DFT results

* BaPb2P2 (P-3m1): DFT-PBEsol energy of formation -0.49 eV per atom
* W2MoGeSi5 (Cm): DFT-PBE energy of formation -0.31 eV per atom
* 1T-PtSe2 (P-3m1): r²SCAN+rVV10 (remark: doubtful: it includes the strain energy of another functional's geometry) energy of formation -0.44 eV per atom
* RbYAg8 (C2/m): DFT-PBEsol (remark: doubtful: it includes the strain energy of another functional's geometry) energy of formation 0.09 eV per atom
* In3P2Sb (I-4m2): MS2 (remark: doubtful: it includes the strain energy of another functional's geometry) energy of formation -0.15 eV per atom
* Si5C4Ge (R3m): PET-OMat-S (machine-learned potential) energy of formation -0.02 eV per atom
* rock-salt SrO (Fm-3m): TPSS energy of formation -2.79 eV per atom [measured: formation enthalpy = -592 kJ/mol (NaCl type, 298 K)]
* InGaN2 (P3m1): DFT (LDA) energy of formation -0.39 eV per atom
* HfZn2Ga (P4/mmm): DFT-r2SCAN energy of formation -0.38 eV per atom
* YInAlN3 (I4mm): DFT-PBEsol energy of formation -0.83 eV per atom
* Li6O2ClBr (P4/mmm): DFT-PBEsol energy of formation -1.83 eV per atom
* GaBNP (P-6m2): PBE+D3(BJ) energy of formation -0.08 eV per atom